With MS-B86bl, we obtain for the Ga$_{2}$InP$_{3}$ (100) surface [C2/m] (11.9 Å slab) (remark: doubtful: it includes the strain energy of another functional's geometry) a surface energy γ of 0.69 J m⁻².